Computed values

Formula, Space group, Theory, Remark, net magnetization [μB per atom]
Re3C2, R-3m, r2SCAN, -, 0.00
Ti3Te2O12, P321, r2SCAN, -, 0.00
Sr2NiO4, Pbam, r2SCAN, -, 0.00
Cs2As3, Fddd, r2SCAN, -, 0.00
NbFeGa2, Pbam, r2SCAN, -, 0.00
TiMnCo, Imma, r2SCAN, -, 1.01
SrRu4O12, P2/m, r2SCAN, -, 0.00
YCo4B2C, Cmmm, r2SCAN, -, 0.00
Fe2Pd, Fd-3m, r2SCAN, -, 1.99
Al3AsS3, Cmc21, r2SCAN, -, 0.00
Sn2SeS, R3m, r2SCAN+rVV10, -, 0.00
PbPr6O4(PO4)4, P-1, HSE06, 4f moments left out, 0.00